Calculated properties

PBEsol on HSE06 geometries gives Te on Si's site next to interstitial O in diamond cubic Si (space group Fd-3m) (charge +1, spin 1/2, about Cs symmetry, nucleus: Si with 4 Si at 2.35 to 2.36 Å, 5.75 Å from the atom with the most spin, mean of 2 alike, the higher in isotropic coupling's size of 2 such) (remark: probably depends on the cell's size; the isotropic part lacks core polarization) an isotropic ²⁹Si hyperfine coupling a of -22.6 MHz and an axial ²⁹Si hyperfine coupling b (A∥ = a + 2b) of -0.31 MHz.

HSE gives the Li-Ge pair (Li_{i}–Ge_{Si}) in α-quartz SiO2 (charge 0, spin 1/2, about C1 symmetry, nucleus: Si with 4 O at 1.61 to 1.63 Å, 3.3 Å from the atom with the most spin) (remark: this charge is never the stable one; the isotropic part lacks core polarization) an isotropic ²⁹Si hyperfine coupling a of -10.5 MHz and an axial ²⁹Si hyperfine coupling b (A∥ = a + 2b) of -0.64 MHz.

DD-PBE0 on HSE06 geometries gives the Ti-S pair (Ti_{Si}–S_{C}) in 4H-SiC (4H polytype, charge 0, spin 1, on the quasi-cubic site of C and the quasi-cubic site of Si, about C3v symmetry, nucleus: Si with 4 C at 1.83 to 1.94 Å, 2.71 Å from the atom with the most spin, mean of 3 alike) (remark: the isotropic part lacks core polarization) an isotropic ²⁹Si hyperfine coupling a of -11.6 MHz and an axial ²⁹Si hyperfine coupling b (A∥ = a + 2b) of -0.40 MHz.